{"formula": "Co7Pd", "sg": "P-6m2, #187", "xc": "PBEsol", "net spin moment [μB per atom]": 1.47}
{"formula": "Fe6In2N", "sg": "P4/mmm, #123", "xc": "LDA", "net spin moment [μB per atom]": 1.05}
{"formula": "K4Co7O16", "sg": "P2_1, #4", "xc": "PBEsol+SOC", "net spin moment [μB per atom]": 0.41}
{"formula": "CrHg3", "sg": "I4/mmm, #139", "xc": "LDA", "remark": "not the ground state", "net spin moment [μB per atom]": 0.00}